Formula	Case	Theory	Remark	Result
amorphous Al2O3 with 7.2 OH per nm²	reaction C6H15Si* + H2 → C6H16Si + H* at a full inhibitor layer of butyl(dimethylamino)dimethylsilane (bound by SiMe2(nBu)(NMe2) + H* → SiC6H15* + C2H7N; 2.7 per nm²), 1.11 nm² cell	r²SCAN+rVV10	one patch of a glass that a learned potential made; the slab has a lower form	d_H-O (new bond, product state) 0.96 Å
clean C54-TiSi2(001) surface	reaction Hf(NMe2)4 → C8H23HfN4* + H* (by C-H scission; Hf(NMe2)4 = tetrakis(dimethylamido)hafnium) at a full inhibitor layer of bis(dimethylamino)dimethylsilane (bound by SiMe2(NMe2)2 → SiC4H12N* + C2H6N*; 1.3 per nm²), 1.57 nm² cell, gas at 10 Pa	transition-state theory on r²SCAN+rVV10	not checked against measurements; a product has no bond to the surface, and might desorb; assumes that the H is carried off; the slab has a lower form; with estimated vibrations	log10 of the net rate per site in s⁻¹ at 150 °C, ignoring competing reactions -17.3; log10 of the net rate per site in s⁻¹ at 250 °C, ignoring competing reactions -15.4; log10 of the net rate per site in s⁻¹ at 350 °C, ignoring competing reactions -14.1
amorphous MoO3, OH coverage 4.1 nm⁻² (native MoOx model)	reaction [C5H4N]H* + HfCl4 → [C5H4N]HfCl3* + HCl at a full inhibitor layer of pyridine (bound by pyridine → C5H4N* + H*; 2.0 per nm²), less one molecule per cell,, 1.46 nm² cell	optB88-vdW//r²SCAN+rVV10	not checked against measurements; one patch of a glass that a learned potential made	reaction energy to the adsorbed products, relative to the separated reactants 0.25 eV
Cu2O(100) with 5.6 bridging OH per nm² (a model of copper's native oxide), carrying the product of O-H* + Ru(EtCp)(dmpd) → O-Ru(EtCp)* + Hdmpd	reaction Ru(EtCp)* + H2 → RuH(EtCp)* + H* (with that H on an atom that held the fragment), 1.43 nm² cell, gas at 10 Pa	transition-state theory on rev-vdW-DF2//r²SCAN+rVV10	not checked against measurements; the precursor's own reaction is doubtful; the product can fall back, so it assumes a further step that takes 1 s	log10 of the net rate per site in s⁻¹ at 150 °C, ignoring competing reactions -11.5; log10 of the net rate per site in s⁻¹ at 250 °C, ignoring competing reactions -11.2; log10 of the net rate per site in s⁻¹ at 350 °C, ignoring competing reactions -11.1; log10 of the net rate per site in s⁻¹ at 450 °C, ignoring competing reactions -11.0
hydroxylated monoclinic ZrO2(-111) with 4.5 bridging OH nm⁻²	tricarbonyl(cycloheptatriene)molybdenum adsorbed, 1.33 nm² cell	r²SCAN+rVV10	a lower, reacted state exists; includes a rearrangement of the surface	shortest adsorbate–surface O–Zr distance (O of the adsorbate, Zr of the surface) 2.47 Å; shortest adsorbate–surface O–H distance (O of the adsorbate, H of the surface) 2.22 Å; net Bader charge of the adsorbed molecule -0.01 e
bare ruthenium(0001)	reaction C5H9O2* + H2 → tBuCOOH + H* at a full inhibitor layer of pivalic acid (bound by tBuCOOH → C5H9O2* + ½ H2; 3.8 per nm²), 1.57 nm² cell, gas at 10 Pa	transition-state theory on optB88-vdW//r²SCAN+rVV10	r2SCAN+rVV10 missed its lab check on layers' densities and losses; a bond of the adsorbed molecule is much longer than in the gas	Arrhenius activation energy of the surface reaction starting from the adsorbed state at 250 °C 0.62 eV; decadic logarithm of the rate coefficient in s⁻¹ for reaction out of the adsorbed state at 250 °C 6.8
bare amorphous HfO2	methoxo(methyl)bis(methylcyclopentadienyl)hafnium adsorbed, 1.19 nm² cell, gas at 10 Pa	transition-state theory on rev-vdW-DF2//r²SCAN+rVV10	this method missed its lab check on desorption; crowded by its periodic images; one patch of a glass that a learned potential made; the adsorbed molecule has a nearly broken bond	log10 of the equilibrium fractional coverage by the intact molecule at 250 °C, ignoring reactions 0.0
Si(100)-2×1 fully covered by H–Si–Si–NH2 dimers with the same orientation along the row	reaction N-H* + RuCp2 → N-Ru(C5H5)* + CpH (RuCp2 = bis(cyclopentadienyl)ruthenium), 1.18 nm² cell	optB88-vdW//r²SCAN+rVV10	not checked against measurements	reaction energy to the adsorbed products, relative to the separated reactants 0.81 eV; ΔE, separated reactants → separated products 2.21 eV; reaction energy from the separated reactants to the separated products, with the surface annealed 1.36 eV; product desorption energy 1.40 eV
bare Co(0001)	reaction [C4H10O3P]* + Ru(tmm)(CO)3 → [C4H10O3P]Ru(tmm)(CO)2* + CO (Ru(tmm)(CO)3 = tricarbonyl(trimethylenemethane)ruthenium) at a full inhibitor layer of butylphosphonic acid (bound by BuPO3H2 → PC4H10O3* + ½ H2; 5.4 per nm²), less one molecule per cell,, 1.47 nm² cell, gas at 10 Pa	transition-state theory on r²SCAN+rVV10	not checked against measurements; a spectator ligand has slipped on or left its metal; an unconfirmed saddle; other bonds change too; the top may be a constrained point on the way into the layer; with estimated vibrations	log10 of the net rate per site in s⁻¹ at 150 °C, ignoring competing reactions -32.9; log10 of the net rate per site in s⁻¹ at 250 °C, ignoring competing reactions -26.9; log10 of the net rate per site in s⁻¹ at 350 °C, ignoring competing reactions -22.8
amorphous Si3N4 with 4.3 NH2 and 4.3 NH per nm²	reaction [C5H7O2]* + Mo(C6H6)2 → [C5H7O2]Mo(C6H6)* + C6H6 at a full inhibitor layer of acetylacetone (enol) (bound by Hacac + NH2* → C5H7O2* + NH3; 3.4 per nm²), 1.16 nm² cell, gas at 10 Pa	transition-state theory on rev-vdW-DF2//r²SCAN+rVV10	not checked against measurements; from a constrained structure, not a true saddle; its edge-sharing tetrahedra may be unusually reactive; one patch of a glass that a learned potential made; the slab has a lower form; the top may be a constrained point on the way into the layer; with estimated vibrations	Arrhenius activation energy of the surface reaction starting from the adsorbed state at 250 °C 1.63 eV; decadic logarithm of the rate coefficient in s⁻¹ for reaction out of the adsorbed state at 250 °C -3.5
bare copper(111)	reaction [CH3O3S]* + Ru(tmm)(CO)3 → [CH3O3S]Ru(tmm)(CO)2* + CO (Ru(tmm)(CO)3 = tricarbonyl(trimethylenemethane)ruthenium) at a full inhibitor layer of methanesulfonic acid (bound by MeSO3H → CH3SO3* + ½ H2; 5.4 per nm²), 1.48 nm² cell, gas at 10 Pa	transition-state theory on r²SCAN+rVV10	not checked against measurements; an unconfirmed saddle; the reference layer relaxed to a lower form; with estimated vibrations	log10 of the net rate per site in s⁻¹ at 150 °C, ignoring competing reactions -18.8; log10 of the net rate per site in s⁻¹ at 250 °C, ignoring competing reactions -15.5; log10 of the net rate per site in s⁻¹ at 350 °C, ignoring competing reactions -13.1
Ru(0001) surface covered by disordered RuO2 with 3.8 OH/nm² (Ru native-oxide model)	reaction O-H* + Hf(NMe2)4 → O-Hf(NMe2)3* + HNMe2 (Hf(NMe2)4 = tetrakis(dimethylamido)hafnium) at a full inhibitor layer of acetylacetone (enol) (bound by Hacac + OH* → C5H7O2* + H2O; 2.5 per nm²), 1.57 nm² cell	r²SCAN+rVV10	its electronic state is in doubt; one patch of a glass that a learned potential made	Bader charge of the reacting H atom at the transition state 0.58 e; Bader charge of the reacting Hf atom at the transition state 2.51 e; Bader charge of the reacting N atom at the transition state -1.20 e
wurtzite CoO(0001) with 5.7 bridging OH per nm² (a model of native cobalt oxide)	reaction [C2H5O]* + Hf(NMe2)4 → NMe2* + [C2H5O]Hf(NMe2)3 (Hf(NMe2)4 = tetrakis(dimethylamido)hafnium) at a full inhibitor layer of ethanol (bound by EtOH + OH* → C2H5O* + H2O; 5.7 per nm²), less one molecule per cell,, 1.40 nm² cell, gas at 10 Pa	transition-state theory on HSE06-D3(BJ)//r²SCAN+rVV10	not checked against measurements; from a constrained structure, not a true saddle; with estimated vibrations	Arrhenius activation energy of the surface reaction starting from the adsorbed state at 250 °C 1.15 eV; decadic logarithm of the rate coefficient in s⁻¹ for reaction out of the adsorbed state at 250 °C -1.2; base-10 logarithm of the reactive sticking coefficient, 250 °C -14.4
GaN(0001) slab in which three of every four top gallium atoms carry OH and the fourth carries H2O	reaction O-H* + MoF6 → O-MoF5* + HF, 1.05 nm² cell, gas at 10 Pa	transition-state theory on HSE06-D3(BJ)//r²SCAN+rVV10	not checked against measurements; the polar slab has an unscreened field; the slab has a lower form	Arrhenius desorption energy E_des of the gaseous product, T = 250 °C 0.84 eV; 250 °C desorption rate constant of the gaseous product, as log10(k/s⁻¹) 9.1
Mo(110)-(2×1)-O (0.5 ML, threefold hollow sites)	reaction MoO2Cl2 → MoO2Cl* + Cl* at a full inhibitor layer of aniline (bound by aniline → C6H6N* + ½ H2; 3.9 per nm²), 1.82 nm² cell, gas at 10 Pa	transition-state theory on optB88-vdW//r²SCAN+rVV10	not checked against measurements; from a constrained structure, not a true saddle; the inhibitors move aside, over an unknown barrier; the product can fall back, so it assumes a further step that takes 1 s; the top may be a constrained point on the way into the layer; with estimated vibrations	log10 of the net rate per site in s⁻¹ at 250 °C, ignoring competing reactions -18.1; log10 of the net rate per site in s⁻¹ at 400 °C, ignoring competing reactions -17.4; log10 of the net rate per site in s⁻¹ at 550 °C, ignoring competing reactions -16.8
bare (100) face of TiN	reaction C5HF6O2* + H2 → Hhfac + H* at a full inhibitor layer of hexafluoroacetylacetone (enol) (bound by Hhfac → C5HO2F6* + ½ H2; 2.8 per nm²), 1.78 nm² cell	r²SCAN+rVV10	this method missed its lab check on layers' densities and losses; its electronic state is in doubt; other bonds change too	ΔE, separated reactants → separated products 2.77 eV
hydroxylated hexagonal La2O3(0001) slab with a surface OH concentration of 10.0 nm⁻²	reaction O-H* + HfCp(NMe2)3 → O-Hf(C5H5)(NMe2)2* + HNMe2 (HfCp(NMe2)3 = (cyclopentadienyl)tris(dimethylamido)hafnium), 1.20 nm² cell	r²SCAN+rVV10	the slab has a lower form; the surface has many forms, and lower ones may exist	Bader charge of the reacting O atom at the transition state -1.36 e; Bader charge of the reacting H atom at the transition state 0.54 e; Bader charge of the reacting Hf atom at the transition state 2.43 e; Bader charge of the reacting N atom at the transition state -1.23 e
W native oxide, modeled as a-WO3 with 4.1 OH/nm²	reaction O-[C6H11]* + HfCl4 → O-HfCl3* + [C6H11]Cl at a full inhibitor layer of 3-hexyne (bound by hexyne + H* → C6H11*; 2.7 per nm²), 1.46 nm² cell	r²SCAN+rVV10	not checked against measurements; from a constrained structure, not a true saddle; one patch of a glass that a learned potential made	energy of the transition state with respect to the separated reactants 1.30 eV; activation energy from the adsorbed state 1.91 eV
O-MoO2(acac)*-modified a-TiO2 (4.1 OH per square nanometre), the chemisorbed product of O-H* + MoO2(acac)2 → O-MoO2(acac)* + Hacac	reaction MoO2(acac)* + H2 → MoHO2* + Hacac, 1.46 nm² cell	r²SCAN+rVV10	one patch of a glass that a learned potential made; the precursor's own reaction is doubtful	ZPE correction to the transition-state energy, relative to the separated reactants 0.12 eV
bare tungsten(110)	tricarbonyl(trimethylenemethane)ruthenium adsorbed on a full inhibitor layer of butanal (bound by butanal → C4H7O* + ½ H2; 4.0 per nm²), less one molecule per cell,, 1.48 nm² cell, gas at 10 Pa	transition-state theory on rev-vdW-DF2//r²SCAN+rVV10	not checked against measurements; it binds more strongly between the inhibitors; with estimated vibrations	log10 of the equilibrium fractional coverage by the intact molecule at 250 °C, ignoring reactions -6.9
hydroxylated rutile SnO2(110) (4.7 terminal and 4.7 bridging OH per nm²)	reaction O-H* + HfCl4 → O-HfCl3* + HCl at a full inhibitor layer of (dimethylamino)trimethylsilane (bound by SiMe3(NMe2) + H* → SiC3H9* + C2H7N; 2.3 per nm²), 1.29 nm² cell	r²SCAN+rVV10	not checked against measurements; from a constrained structure, not a true saddle; sensitive to the slab's thickness	energy of the transition state with respect to the separated reactants 1.28 eV; activation energy from the adsorbed state 1.59 eV; change in transition-state energy on inhibition, inhibited minus uninhibited, most favourable site on each surface 2.31 eV
amorphous InGaZnO4 film surface with an areal OH density of 6.9/nm²	reaction O-H* + Hf(NEtMe)4 → O-Hf(NEtMe)3* + HNEtMe (Hf(NEtMe)4 = tetrakis(ethylmethylamido)hafnium), 2.33 nm² cell	r²SCAN+rVV10	not checked against measurements; one patch of a glass that a learned potential made; the slab has a lower form	reaction energy from the separated reactants to the separated products, with the surface annealed -2.90 eV
OH/H-terminated Si0.5Ge0.5(100) (Si-OH and Ge-H on every dimer, alternating from side to side along the row)	reaction Ge-H* + MoO2Cl2 → Ge-MoO2Cl* + HCl, 1.22 nm² cell, gas at 10 Pa	transition-state theory on optB88-vdW//r²SCAN+rVV10	r2SCAN+rVV10 missed its lab check on sticking probabilities; a lower path may exist; a lower, reacted state exists; one random arrangement of the alloy; with estimated vibrations	decadic logarithm of the rate coefficient in s⁻¹ for reaction out of the adsorbed state at 250 °C 3.3
a-Ta2O5 (4.7 OH/nm²) bearing O-MoH(C5H5)2* formed by O-H* + Cp2MoH2 → O-MoH(C5H5)2* + H2	reaction MoH(C5H5)2* + H2 → MoH2(C5H5)2* + H* (with that H on an atom that held the fragment, and then MoC10H12 leaves to the gas), 1.27 nm² cell	ωB97M-V//r²SCAN+rVV10	not checked against measurements; one patch of a glass that a learned potential made; the precursor's own reaction is doubtful; the slab has a lower form	reaction energy to the adsorbed products, relative to the separated reactants -0.33 eV; ΔE, separated reactants → separated products 1.10 eV; product desorption energy 1.43 eV